DFT results

Within PET-OMAD-S (machine-learned potential), ZrTa₃Pt₂Ge₄ [P1] (P1-type order, 50% pairs of dissimilar atoms) is found to have an aggregate shear-wave velocity VS of 1.994 km/s and a θD from the mean sound velocity of 262.4 K.
TaNb₂ReS₈ [P-6m2] was studied in r2SCAN+D3(BJ), where its electronic density of states near the Fermi level (within about 0.4 eV) equals 0.610 states/eV per atom.
Within SevenNet-l3i5+D3(BJ) (machine-learned potential), bromoform (CHBr3) [P63] (at 4.5 GPa) (remark: without LO-TO splitting) is found to have a highest Γ-point phonon frequency of 3137 cm-1.
RuNi3Al4 [P4/mmm] was studied in hybrid DFT (HSE06), where its bulk modulus B0 equals 186 GPa.
Within hybrid DFT (HSE06), CuAuSn [I4/mmm] (+1.2% strain applied along the [100] axis) is found to have an electronic density of states near the Fermi level (within about 0.2 eV) of 0.246 states/eV per atom, an elastic strain energy of 0.784 meV/atom and a σ_uniaxial (tensile > 0) of 1.188 GPa.
Within DFT (PBEsol), SmFeGa [P4/nmm] (on the lattice of SmFeSi) is found to have a computed energy gap of 0.0 eV.
Within DFT (r2SCAN), Mn₇Fe₂O₆ [C2/m] is found to have an electronic density of states near the Fermi level (within about 0.4 eV) of 0.331 states/eV per atom, a spin polarisation in the vicinity of the Fermi level of -19.39 % and a maximum site-projected spin moment of 3.789 μB.
LiBi₄Nb₃O₁₄ [C2/c] (under +4.5% shear between [001] and [010]) was studied in hybrid DFT (HSE06), where its average electron effective mass equals 1.23 mₑ.